the study of adsorption in HSE06+D4 (starting from r2SCAN's structures) gives the (101) surface of Y4CN in Imma a HSE06+D4 adsorption energy of hydrogen of -1.48 eV.

r2SCAN gives a cadmium interstitial in Zr4GaN3 in P6_3/mmc a total magnetic moment of the cell with one extra Cd atom relative to the pristine cell of 0.00 Bohr magnetons.

r2SCAN+U, Reuss's bound at 300 K predicts that LaMn3Cr4O12 in Im-3 has a Reuss bound on the bulk modulus at T = 300 K calculated with r²SCAN+U of 210.3 GPa.

G0W0 from r2SCAN (with r2SCAN's spin-orbit coupling added) predicts that CdAg2SiSe3S in Cm has a smallest direct bandgap in single-shot GW (G₀W₀) with spin–orbit effects of 1.74 eV and a calculated difference between the direct and fundamental band gaps (G0W0+SOC) of 0.08 eV.

r2SCAN predicts that RhW15C16 in Fmm2 has an atomic volume of 10.4 Å³ per atom.

HSE06 gives MgCaSb2 in Pnma a calculated VBM–CBM gap of 0.00 eV.

r2SCANh predicts that InBi7Ge6O24 in R3 has a calculated minimum vertical gap between the valence and conduction bands of 4.28 eV, a calculated band gap with SOC of 3.90 eV, a ρ_calc of 7.00 g cm⁻³ and a decomposition energy (negative if stable) of 28 meV/atom.

DD-r2SCANH with spin-orbit coupling gives Na3Ga3Te2O12 in Ia-3d a calculated VBM–CBM gap of 5.58 eV.